compound & case & theory & remark & result \\
\hline
interstitial hydrogen close to the interface of m-HfO$_2$(001) with amorphous SiO$_2$ & 4.7 Å into the monoclinic HfO2 from interface 1, bonded to 1 O at charge +1, bonded to 3 Hf at charge -1, Fermi level at the VBM of monoclinic HfO2, against H2 molecules & DFT-r2SCAN & one site in one model; not checked against measurements & E$_{form}$(q = +1) -1.84 eV; E$_{form}$(q = -1) 4.61 eV \\
acetylacetonate species RuO(acac) adsorbed on the (0001) face of ruthenium & acac: acetylacetonate & optB88-vdW//rev-vdW-DF2 & the same calculation in rev-vdW-DF2 missed its lab check & formation energy relative to Ru(s), CH$_4$(g), H$_2$O(g) and H$_2$(g) 4.46 eV \\
adsorbed CH$_3$C(CH$_2$)(CH$_3$)N on Si-terminated Mo$_3$Si(110) & - & rev-vdW-DF2 & this method missed its lab check & energy of formation from CH$_4$(g), NH$_3$(g) and H$_2$(g) 2.17 eV \\
aluminum acetylacetonate species Al(acac)(CH$_3$) on Mo(110) & acac: acetylacetonate & optB88-vdW//rev-vdW-DF2 & the same calculation in rev-vdW-DF2 missed its lab check & formation energy relative to Al(s), CH$_4$(g), H$_2$O(g) and H$_2$(g) 1.04 eV \\
N$_2$ molecule at an interstitial site in amorphous InGaZnO with an In:Ga:Zn ratio of 2:1:3 & at a site beside a void where it rests at charge 0 as an N2 molecule, with N bonded to Zn at 2.24 Å, Zn at 2.46 Å, and N bonded to no metal, Fermi level at the conduction band minimum, against N2 gas & DD-PBE0 & a learned potential made the glass; not checked against measurements; without dispersion; one site in one model & E$_{form}$, charge state 0 1.94 eV \\
CN adsorbed on the Si-terminated CoSi$_2$(111) surface precovered with 16.1 Si atoms/nm² & 1.12 nm² surface supercell & optB88-vdW//rev-vdW-DF2 & the same calculation in rev-vdW-DF2 missed its lab check on clean surfaces & energy of formation from CH$_4$(g), NH$_3$(g) and H$_2$(g) 2.38 eV; coverage-induced change in adsorption energy from the clean surface (positive if weaker) -0.05 eV \\
AlH$_3$F adsorbed on the Al/Ir-terminated IrAl(110) surface & - & optB88-vdW//rev-vdW-DF2 & the same calculation in rev-vdW-DF2 missed its lab check & formation energy referenced to solid Al and gas-phase HF and H$_2$ -4.26 eV \\
MoO$_2$(NH) adsorbate on the mixed molybdenum/nitrogen termination of beta-Mo$_2$N(001) & - & optB88-vdW//rev-vdW-DF2 & the same calculation in rev-vdW-DF2 missed its lab check & formation energy relative to Mo(s), NH$_3$(g), H$_2$O(g) and H$_2$(g) -2.79 eV \\
Ir(CH2CHCH2)2 adsorbed on Si-terminated IrSi(011) (axes b < a < c) & - & r2SCAN+rVV10//rev-vdW-DF2 & the same calculation in rev-vdW-DF2 missed its lab check & formation energy referenced to solid Ir and gas-phase CH$_4$ and H$_2$ 5.08 eV \\
CH$_3$CH/Cu(111) & - & rev-vdW-DF2 & this method missed its lab check & formation energy (reference species: CH$_4$(g), H$_2$(g)) 2.47 eV \\
CHCHCHCHCCHC/Ni(111) & - & r2SCAN+rVV10//rev-vdW-DF2 & the same calculation in rev-vdW-DF2 missed its lab check & formation energy (reference species: CH$_4$(g), H$_2$(g)) 8.34 eV \\
F on O's site in amorphous In-Ga oxide (In:Ga = 3:1) & at an O site originally bonded to Ga at 1.81 Å, Ga at 1.99 Å, In at 2.10 Å, Fermi level at the conduction band minimum, against ½F2 and ½O2 & DFT-r2SCAN & a learned potential made the glass; not checked against measurements; one site in one model; in a larger cell the conduction band may take its electrons; includes a lasting rearrangement of the glass & E$_{form}$, charge state -1 1.03 eV \\
O vacancy near the Al$_2$O$_3$/4H-SiC(0001) interface & 2.2 Å into the amorphous Al2O3 from interface 2, the C face, (000-1), of 4H-SiC against Al2O3, at a site bonded to 3 Al, Fermi level at the VBM of 4H-SiC, against O2 molecules & HISS & one site in one model; not checked against measurements & E$_{form}$(q = 0) 6.50 eV \\
nitrogen vacancy near the Si$_3$N$_4$/Si(001) interface & 1.6 Å into a-Si$_3$N$_4$ from interface 2, 3 Si neighbors (E$_F$ = E$_{VBM}$ of Si, μ set by N$_2$ molecules) & DFT-HSE06 & one site in one model; not checked against measurements & E$_{form}$(q = +1) 1.64 eV; E$_{form}$(q = 0) 3.74 eV; E$_{form}$(q = -1) 5.57 eV \\
N on O's site in amorphous In-Ga oxide (In:Ga = 1:1) & at an O site originally bonded to Ga at 1.83 Å, In at 2.09 Å, In at 2.10 Å, Fermi level at the conduction band minimum, against ½N2 and ½O2 & HSE06 (relaxed in HSE06) & a learned potential made the glass; not checked against measurements, and a related check on crystals missed; one site in one model; includes a lasting rearrangement of the glass & E$_{form}$, charge state +1 6.55 eV \\
chlorine substituting for oxygen in amorphous indium gallium zinc oxide (In:Ga:Zn = 10:1:1) & O site originally coordinated by three In at 2.01, 2.12 and 2.14 Å, Fermi level at the CBM, relative to ½Cl$_2$ and ½O$_2$ & DFT-r2SCAN & a learned potential made the glass; not checked against measurements; one site in one model; in a larger cell the conduction band may take its electrons & E$_{form}$, charge state -1 2.79 eV \\
CH3C(O)O adsorbed on Co(0001) & - & optB88-vdW//rev-vdW-DF2 & the same calculation in rev-vdW-DF2 missed its lab check & energy of formation from CH$_4$(g), H$_2$O(g) and H$_2$(g) 1.14 eV \\
a-In-Ga-O (In:Ga = 1:5) containing an Cl_i defect & mean over 3 sites with 2 Ga around the defect's anion, Fermi level at the conduction band minimum, against ½Cl2 & DFT-HSE06 & a learned potential made the glass; not checked against measurements & E$_{form}$, charge state -1 -0.66 eV \\
N on O's site in amorphous In-Ga oxide (In:Ga = 1:2) & at an O site originally bonded to Ga at 1.88 Å, Ga at 1.91 Å, Ga at 1.95 Å, Fermi level at the conduction band minimum, against ½N2 and ½O2 & DFT-r2SCAN & a learned potential made the glass; not checked against measurements, and a related check on crystals missed; a single hole may be bound too weakly; one site in one model & E$_{form}$, charge state 0 4.29 eV \\
N$_2$ molecule at an interstitial site in amorphous InGaZnO with an In:Ga:Zn ratio of 5:1:6 & site: beside a void, species at charge 0: N$_2$ molecule, metal bonds: none for one N and Zn at 2.46 Å for the other, Fermi level: CBM, reference: N$_2$ gas & HSE06 (relaxed in HSE06) & a learned potential made the glass; not checked against measurements; without dispersion; one site in one model; includes a lasting rearrangement of the glass & E$_{form}$, charge state 0 1.46 eV \\
fluorine incorporated in place of oxygen in the amorphous InGaZnO$_4$ network & on the oxygen site formerly bound to zinc at 1.97 Å, gallium at 2.01 Å and indium at 2.11 and 2.54 Å, Fermi energy at the conduction band edge, with respect to ½F$_2$ and ½O$_2$ & DD-PBE0 & a learned potential made the glass; not checked against measurements; one site in one model; includes a lasting rearrangement of the glass; a lower form of another sort isn't counted & E$_{form}$, charge state -1 0.12 eV \\
atom of hydrogen bound to the aluminum-terminated (100) face of RuAl already covered with 5.6 CH$_3$ units per square nanometer & 1.07 nm² surface supercell & rev-vdW-DF2 & this method missed its lab check on clean surfaces & energy of formation from H$_2$(g) -0.24 eV; coverage-induced change in adsorption energy from the clean surface (positive if weaker) -0.05 eV \\
cyclo[CCCHCHCH] adsorbed on Ni/Si-terminated NiSi(111) & - & RPBE//rev-vdW-DF2 & the same calculation in rev-vdW-DF2 missed its lab check & formation energy (reference species: CH$_4$(g), H$_2$(g)) 6.59 eV \\
chlorine substituting for oxygen in amorphous indium gallium zinc oxide (In:Ga:Zn = 1:3:2) & O site coordinated by one Ga (1.79 Å), two Zn (1.94, 2.10 Å) and one In (2.41 Å) in the pristine host, Fermi level at CBM, relative to ½Cl$_2$ and ½O$_2$ & HSE06 (relaxed in HSE06) & a learned potential made the glass; not checked against measurements; one site in one model & E$_{form}$, charge state +1 2.58 eV \\
a-In-Ga-Zn-O (In:Ga:Zn = 3:1:1) containing an O_i defect & at a site where it rests at charge 0 as a peroxide ion, with O bonded to Zn at 1.97 Å, Ga at 2.04 Å, and O bonded to In at 2.09 Å, In at 2.19 Å, Fermi level at the conduction band minimum, against ½O2 & HISS & a learned potential made the glass; not checked against measurements, and a related check on crystals missed; a single hole may be bound too weakly; one site in one model & E$_{form}$, charge state -1 0.44 eV \\
CH$_2$C(C)CH$_2$ adsorbate on the aluminum-terminated (001) face of θ-CuAl$_2$ & - & optB88-vdW//rev-vdW-DF2 & the same calculation in rev-vdW-DF2 missed its lab check; the surface itself rearranges & formation energy (reference species: CH$_4$(g), H$_2$(g)) 3.70 eV \\
CH$_2$CH$_2$OH(ads) on CO-precovered Rh(111) with a CO areal density of 9.9 × 10^14 cm⁻² & 1.01 nm² surface supercell & optB88-vdW//rev-vdW-DF2 & the same calculation in rev-vdW-DF2 missed its lab check on clean surfaces & energy of formation from CH$_4$(g), H$_2$O(g) and H$_2$(g) 1.78 eV; coverage-induced change in adsorption energy from the clean surface (positive if weaker) 0.44 eV \\
O$_2$ molecule at an interstitial site in amorphous InGaZnO with an In:Ga:Zn ratio of 4:1:1 & adjacent to a void, where the 0 charge state is a spin-triplet O$_2$ molecule with one O coordinated to In at 2.49 Å and the other to no cation, E$_F$ at the conduction band edge, with respect to gaseous O$_2$ & DD-PBE0 & a learned potential made the glass; not checked against measurements, and a related check on crystals missed; without dispersion; one site in one model & E$_{form}$, charge state 0 1.49 eV; E$_{form}$, charge state -2 -0.42 eV \\
SiH2Cl adsorbed on Si-terminated tetragonal MoSi2(112) precovered with 4.0 N(CH3)2 per nm² & 1.24 nm² cell & RPBE//rev-vdW-DF2 & the same calculation in rev-vdW-DF2 missed its lab check on clean surfaces & energy of formation from SiH$_4$(g), HCl(g) and H$_2$(g) -0.17 eV \\
adsorbed SiH$_3$ on Si-terminated TaSi$_2$(10$\bar{1}$2) & - & optB88-vdW//rev-vdW-DF2 & the same calculation in rev-vdW-DF2 missed its lab check & formation energy (reference species: SiH$_4$(g), H$_2$(g)) -0.83 eV \\
a-In-Ga-Zn-O (In:Ga:Zn = 3:1:2) containing an O_i defect & at a site where it rests at charge 0 as a peroxide ion, with O bonded to Ga at 1.95 Å, Zn at 2.38 Å, and O bonded to Zn at 1.98 Å, In at 2.40 Å, In at 2.50 Å, Fermi level at the conduction band minimum, against ½O2 & DFT-HSE06 & a learned potential made the glass; not checked against measurements, and a related check on crystals missed; one site in one model; includes a lasting rearrangement of the glass & E$_{form}$, charge state -2 -0.74 eV \\
adsorbed Nb(CH$_3$)$_3$Cl on Si-terminated NbSi$_2$(10$\bar{1}$2) & - & RPBE//rev-vdW-DF2 & the same calculation in rev-vdW-DF2 missed its lab check; some starts fell apart, so it may be short-lived & formation energy relative to Nb(s), CH$_4$(g), HCl(g) and H$_2$(g) 1.96 eV \\